Simulation summary

compound; space group; method; remark; net magnetization [μ_B/atom]
Tb2TeS2; Immm; hybrid DFT (HSE06); 4f moments left out; 0.0